strained cells' levels (r2SCAN, without spin-orbit coupling) run on AgGaS3Zn (C222_1), temperature: 600, bands: hse06, carriers: holes, doping: 19 finished: valence-band deformation potential = 1.9 eV